First-principles data

* ZrSiN2O in Cc: DFT-LDA (remark: doubtful) lattice constant b 5.632 Å